Simulation summary

baddeleyite-type hafnium oxide, Mg(Hf)-Y(Hf) complex, charge -1, atom: O with 1 O at 1.50 Å, 1 Mg at 2.08 Å, 1 Hf at 2.21 Å and 1 Y at 2.85 Å, 2.1 Å from the defect by HSE06 ΔSCF on r2SCAN geometries (remark: such values missed their lab check) → O 1s core-level shift relative to the same site in the perfect crystal 2.17 eV, ΔEB(O 1s) relative to the perfect-crystal O site average 1.91 eV